Simulation summary

Compound; expt.; Theory; Remark; Result
Au3Ti in contact with amorphous Al2O3; -; r²SCAN with HSE06 band edges; "a learned potential made the glass; doubtful"; p-type barrier height 4.01 eV
Ba in contact with amorphous HfSiO4; -; r²SCAN with HSE06 band edges; "a learned potential made the glass; doubtful"; p-type barrier height 5.13 eV
amorphous Ga2O3 on 4H-SiC; the interface of SiC with Ga2O3 (amorphous): valence band offset 2.8 eV (SiC's edge is the higher, amorphous Ga2O3 with 6H-SiC, by PVD, XPS Kraut method); r²SCAN with hybrid band edges; a learned potential made the glass; ΔEv (barrier for holes) 2.56 eV
GaN/amorphous Al2Ca2O5 interface; -; r²SCAN with hybrid band edges; a learned potential made the glass; ΔEv (barrier for holes) 1.34 eV
GaN/amorphous Ta0.7P0.3O2.5 interface; -; r²SCAN with hybrid band edges; a learned potential made the glass; ΔEv (barrier for holes) 1.31 eV
GaN/amorphous Al2Zr2O7 interface; -; r²SCAN with hybrid band edges; a learned potential made the glass; ΔEv (barrier for holes) 1.29 eV
4H-SiC/amorphous Al0.7Sc0.3O1.5 interface; -; r²SCAN with hybrid band edges; a learned potential made the glass; ΔEv (barrier for holes) 2.48 eV
4H-SiC/amorphous LaLuO3 interface; -; r²SCAN with hybrid band edges; a learned potential made the glass; ΔEv (barrier for holes) 2.04 eV